GGA-PBEsol gives orthorhombic tellurium(VI) oxide in Pnna a ΔE (vs. R-3c phase) of 20.30 meV/atom.